First-principles data

When the point defect V_Ge^{×} (8-fold site) in Hf5Ge4 (P63/mcm, #193) (36-atom cell, Ge-rich) is calculated with TPSS (remark: doubtful: it includes the strain energy of another functional's geometry), the defect formation enthalpy ΔHf is 1.20 eV.

When Ca2AuGa (P4/mmm) is calculated with PBEsol, the density of states N(E) averaged over approximately EF ± 0.4 eV is 0.562 states/eV per atom.

When a neutral Ta vacancy (next to 4 Mo and 4 Ta) in Ta3Mo5 (R3m) (32-atom cell) is calculated with HSE06, the density of states N(E) averaged over approximately EF ± 0.4 eV is 0.569 states/eV per atom.

We ran r2SCAN on InGeO3 (P-31m) and found that its volume per atom is 14.7 Å³ per atom.

When the point defect C_B in Mg2CrRh5B2 (P4/mbm, #127) (1 in 8) is calculated with r2SCAN (remark: not the ground state), the a-axis length is 9.390 Å, the unit-cell parameter c is 2.898 Å, the average of the 6 shortest interatomic distances from the doping site is 2.124 Å and the relative change in volume per atom is -0.091 %.

When NbW4Mo2 (Fmm2, #42) is calculated with PBEsol, the incompressibility is 288 GPa.

When Y5RhPd4 (P4/mmm, #123) is calculated with PBEsol, the incompressibility is 104 GPa.

When the point defect V_C^{×} in Ir2Ni4In2C (P4/mmm, #123) (36-atom cell) is calculated with r2SCAN+rVV10 (remark: doubtful: the average over energy may be far from the value at the Fermi level itself, and can even change the other way), the density of states N(E) averaged over approximately EF ± 0.4 eV is 0.696 states/eV per atom.